First-principles data

We ran r2SCAN+rVV10 on rescaled r2SCAN geometries on the bound vacancy–helium pair in platinum (Fm-3m) (remark: not checked against measurements; run without spin, though r2SCAN would give the crystal moments) and found that its base-10 logarithm of the number of vacancies per host atom needed to bind half of the helium atoms at 100 °C is -52.2, its base-10 logarithm of the number of vacancies per host atom needed to bind half of the helium atoms at 400 °C is -28.6 and its base-10 logarithm of the number of vacancies per host atom needed to bind half of the helium atoms at 800 °C is -17.7.

When helium trapped by the silicon vacancy in titanium disilicide (Cmcm) (minimum-energy site among the crystallographically distinct Si positions) is calculated with r2SCAN (remark: not checked against measurements), the base-10 logarithm of the number of vacancies per host atom needed to bind half of the helium atoms at 100 °C is -33.5, the base-10 logarithm of the number of vacancies per host atom needed to bind half of the helium atoms at 400 °C is -19.1 and the base-10 logarithm of the number of vacancies per host atom needed to bind half of the helium atoms at 800 °C is -12.4.